Computed values

Formula, Symmetry, Method, Remark, Result
KNaAgI3, Pmm2, HSE06@PBE, -, calculated bandgap 3.43 eV
Y2Ga2AlN5, I-4m2, PET-OMAD-S (machine-learned potential), -, formation energy from the elements -1.01 eV atom⁻¹
Ta2TiN3, P-6, PET-OMat-S (machine-learned potential), without LO-TO splitting, highest-frequency Γ mode without LO–TO splitting 668 1/cm
PbMgSSe, Pmm2, DFT (PBE), -, volume 26.5 A^3/atom